Computed values

| Formula | Symmetry | System | Method | Surface formation energy [J m⁻²] |
|---|---|---|---|---|
| hexagonal Y6MnBi2 | P-62m | (21-30) facet | r2SCAN | 0.95 |